Simulation summary

* SrAg2RhF8 in P2/m, neutral Vac_Ag center, pure-element reservoirs, 36-atom supercell: N12 (remark: doubtful: it includes the strain energy of another functional's geometry) formation energy 1.23 eV
* HfPdCuIn in F-43m, Au_Pd center, on 1 of 8 sublattice sites: r2SCAN substitution energy 0.57 eV